We ran hybrid DFT (HSE06) on GaAu₂Sb [#166] and found that its calculated band-gap energy is 0.00 eV.
When GaPSiTe [P3m1] is calculated with r2SCAN+rVV10, the calculated band-gap energy is 0.40 eV.